{"compound": "Li-Y-Co compound LiYCo₄", "space_group": "#216", "method": "DFT-r2SCAN", "net moment [μB per atom]": 0.97}
{"compound": "La₂NiPtO₆ (lanthanum nickel platinum oxide)", "space_group": "#148", "method": "DFT-r2SCAN", "shear modulus [GPa]": 68, "Young's modulus [GPa]": 180}
{"compound": "CuMnBr₄ (copper manganese bromide)", "space_group": "#2", "method": "r2SCAN+U+rVV10", "net moment [μB per atom]": 0.67}
{"compound": "NbSeBr", "space_group": "P-1", "system": "no spin", "method": "DFT-r2SCAN", "energy of formation [eV per atom]": -1.07}